First-principles data

* NaFe10Co12Bi2 (space group P4/mmm): r²SCAN bulk modulus 99 GPa
* Na2Si25C24H15I (space group P1): HSEsol volume 12.1 Å3/atom
* Zn9O8F2 (space group P-4m2), (001) surface: r²SCAN surface energy per unit area 0.12 J/m2
* BaLa2Mn2O7 (space group I4/mmm): r²SCAN ρ 6.62 g/cm³, energy relative to competing phases 2 meV atom⁻¹, E_coh 6.03 eV per atom, N(EF) 0.08 per eV per atom
* Cd2SF2 (space group P4_2/nmc): r2SCAN+rVV10 ΔEf -1.79 eV per atom
* Sc5PbB8Bi (space group P3m1): r2SCAN+rVV10 area-weighted mean surface energy from the Wulff construction 0.71 J/m2, Wulff area ratio A_{hkl}/A_total for the dominant form 78 %, equilibrium crystal shape (ECS) flatness 6.3, elongation of the equilibrium crystal shape 1, particle sphericity from the Wulff construction 0.55, E_f of a 5 nm nanoparticle -0.623 eV per atom
* LiMg2IrAg2 (space group P-3m1): r²SCAN volume 15.8 Å3/atom
* NiPtO3 (space group R-3): r2SCAN+U bulk modulus 203 GPa
* KCa3Pb3Cl13 (space group R3): r²SCAN calculated band gap 4.55 eV
* Ca7NiGa16Se16S16 (space group P2): r2SCANh volume 23.7 Å3/atom
* Sr7In (space group Cmcm): r²SCAN calculated band gap 0.00 eV
* YCoSi (101) surface (space group Pnma): RPBE RPBE E_ads(N2, molecular) -1.04 eV
* Tb3Pd3Ga8 (space group Imm2): r²SCAN (remark: 4f moments left out) magnetization M 0.00 μB/atom
* BaMgGa (space group P4/nmm): r²SCAN G-modulus 17 GPa, Young's modulus 42 GPa
* Bi2Cd3OF10 (space group R-3m): r2SCAN+rVV10 G-modulus 29 GPa, Young's modulus 79 GPa
* LaOs2B2 (space group Fddd), (101) surface: r2SCAN+rVV10 surface energy per unit area 2.25 J/m2
* zinc nitride (Zn3N2) (space group R-3m): r²SCAN bulk modulus 115 GPa
* Mg4CdO5 (space group I4/m): HSE06 calculated direct band gap 4.94 eV, calculated E_gap with SO coupling 4.01 eV, ρ 4.74 g/cm³, energy relative to competing phases 67 meV atom⁻¹
* Fe7Ge4 (space group Cmcm): r²SCAN volume 12.9 Å3/atom
* Hf4Ru5Si (space group P4/mmm): r²SCAN ρ 12.97 g/cm³, energy relative to competing phases 65 meV atom⁻¹, E_coh 6.95 eV per atom, N(EF) 0.14 per eV per atom
* LuScAl19B42 (space group Pm): r²SCAN ΔEf -0.11 eV per atom
* Hf3Ti3BTe2 (space group P-62m): r²SCAN area-weighted mean surface energy from the Wulff construction 1.15 J/m2, Wulff area ratio A_{hkl}/A_total for the dominant form 60 %, equilibrium crystal shape (ECS) flatness 1, elongation of the equilibrium crystal shape 1.51, particle sphericity from the Wulff construction 0.92, E_f of a 5 nm nanoparticle -0.353 eV per atom
* Sr2CaAlO4F (space group Ima2), (110) surface: r²SCAN surface energy per unit area 1.00 J/m2
* RhTaO4 (space group Cmm2): r²SCAN G-modulus 92 GPa, Young's modulus 246 GPa